First-principles data

We ran optB88-vdW//rev-vdW-DF2 on *CH₃CCH → *CH₂CCH + *H over Ir(100) (remark: the same calculation in rev-vdW-DF2 missed its lab check) and found that its forward activation barrier from the adsorbed reactant is 0.72 eV and its apparent activation energy relative to the gas-phase reactant is -2.84 eV.

When the reaction Rh(acac)(cod)* → Rh(cyclo[CH2CH2CHCHCH2CHCHCH])(acac)* + H* on Rh(211) precovered with 7.9 NH per nm² (1.78 nm² cell, acac: acetylacetonate, cod: 1,5-cyclooctadiene) is calculated with optB88-vdW//rev-vdW-DF2 (remark: the same calculation in rev-vdW-DF2 missed its lab check on clean surfaces' barriers; the surface itself rearranges), the forward activation barrier from the adsorbed reactant is 1.40 eV.

We ran r2SCAN+rVV10//rev-vdW-DF2 on the reaction Al(C₂H₅)₃* → Al(C₂H₅)₂* + C₂H₅* on Al-terminated RuAl(100) whose surface already holds 7.4 CO per nm² (simulation cell of 1.07 nm² in the surface plane) (remark: the same calculation in rev-vdW-DF2 missed its lab check on clean surfaces' barriers; the layer rearranges into a lower form than its reference; the barrier may be too high, as the path starts above the reactants' lowest state; the surface itself rearranges; the layer rearranges into a higher form than its reference, and a lower one may exist; an earlier saddle may be higher) and found that its forward activation barrier from the adsorbed reactant is 0.59 eV.

When the reaction C2H6* → 2 CH3* on Al-terminated NiAl(100) is calculated with rev-vdW-DF2 (remark: this method missed its lab check), the forward activation barrier from the adsorbed reactant is 2.10 eV and the apparent activation energy relative to the gas-phase reactant is 1.92 eV.

We ran rev-vdW-DF2 on CH₃CCHC(CH₃)O(a) → CH₃CCHCCH₃(a) + O(a) on CoSi₂(110)-Co/Si (remark: this method missed its lab check) and found that its forward activation barrier from the adsorbed reactant is 0.62 eV.

When the surface reaction CH₃CH₂OH* → CH₃CHOH* + H* over Mo(110) in the presence of 2.3 adsorbed acac groups per nm² (1.75 nm² cell, acac: acetylacetonate) is calculated with rev-vdW-DF2 (remark: this method missed its lab check on clean surfaces' barriers; the layer has a lower arrangement that the search missed), the forward activation barrier from the adsorbed reactant is 1.06 eV and the reverse barrier height, E_b,rev, from products at infinite separation on the surface is 1.07 eV.

We ran RPBE//rev-vdW-DF2 on the elementary step Ru(acac)3* → Ru(acac)2* + acac* on Ru(0001) with 5.0 CH₃ nm⁻² preadsorbed (1.59 nm² cell, acac: acetylacetonate) (remark: the barrier may be too high, as the path starts above the reactants' lowest state; a lower path may have been missed; the reactant is unbound in this method, so this means little) and found that its forward activation barrier from the adsorbed reactant is 1.92 eV.

We ran rev-vdW-DF2 on the reaction SiH3CH3* → CH3* + SiH3* on Si-terminated tetragonal WSi2(112) precovered with 4.8 CH3 per nm² (simulation cell of 1.24 nm² in the surface plane) (remark: this method missed its lab check on clean surfaces' barriers; the surface itself rearranges; the layer rearranges into a higher form than its reference, and a lower one may exist; DFT didn't follow the whole path; further bonds break past the saddle) and found that its forward activation barrier from the adsorbed reactant is 1.77 eV, its reverse barrier height, E_b,rev, from products at infinite separation on the surface is 1.00 eV, its apparent activation energy relative to the gas-phase reactant is 1.55 eV and its ΔE_TS relative to the clean surface (gas-phase reference for both) is 0.66 eV.

When the reaction NiCp(NO)* → Ni(NO)* + (Cp)* on Ni-terminated δ-Ni2Si(100) (axes b < a < c) is calculated with rev-vdW-DF2 (remark: this method missed its lab check; an adsorbate's ring lies on the surface, and has nearly left its metal), the forward activation barrier from the adsorbed reactant is 1.08 eV.

When the reaction CH3CH* → CH3C* + H* on Al/Cu-terminated η2-CuAl(001) (axes b < c < a) is calculated with r2SCAN+rVV10//rev-vdW-DF2 (remark: the same calculation in rev-vdW-DF2 missed its lab check), the forward activation barrier from the adsorbed reactant is 1.52 eV.

We ran optB88-vdW//rev-vdW-DF2 on Si₂Cl₆(ads) → SiCl₂SiCl₃(ads) + Cl(ads) over Cp-precovered (1.9 per nm²) Co/Si-terminated CoSi(100) (simulation cell of 1.56 nm² in the surface plane) (remark: the same calculation in rev-vdW-DF2 missed its lab check on clean surfaces' barriers) and found that its forward activation barrier from the adsorbed reactant is 0.07 eV and its apparent activation energy relative to the gas-phase reactant is -1.99 eV.

When the reaction Ni(iPr-dad)2* → Ni(CH3CH(CH3)NCHCHNC(CH3)CH3)(iPr-dad)* + H* on Ni/Si-terminated NiSi(111) precovered with 2.6 Si per nm² (1.54 nm² cell, iPr-dad: 1,4-diisopropyl-1,4-diazabutadiene) is calculated with r2SCAN+rVV10//rev-vdW-DF2 (remark: the same calculation in rev-vdW-DF2 missed its lab check on clean surfaces' barriers; DFT didn't follow the whole path), the forward activation barrier from the adsorbed reactant is 0.56 eV and the apparent activation energy relative to the gas-phase reactant is -1.25 eV.